Calculated properties

- ZrPtSSe3 (P3m1), +2.25% biaxial strain parallel to (0001): r2SCAN+D3(BJ) calculated bandgap 0.31 eV